First-principles data

crystal; system; theory; remark; core-level C 1s binding-energy shift (relative to C bonded to 3 H and C in gaseous Si(OEt)4) [eV]; initial-state part of the C 1s shift (relative to C bonded to 3 H and C in gaseous Si(OEt)4) [eV]; final-state (screening) part of the C 1s shift (relative to C bonded to 3 H and C in gaseous Si(OEt)4) [eV]
surface of dried amorphous SiO2, with exposed Si atoms under strain and 1.4 free OH per square nanometre; "C atom (in C2H5O; bonded to 3 H and C) of reacted Si(OEt)4 (split into C6H15O3Si (on O) and C2H5O (on Si)), coverage 0.69 per nm²"; r2SCAN ΔSCF on r2SCAN+rVV10 geometries; "not checked against measurements; one small patch, and a learned potential made the glass; the surface is metastable, as it has a lower form; other products may be lower"; 0.19; 0.97; -0.78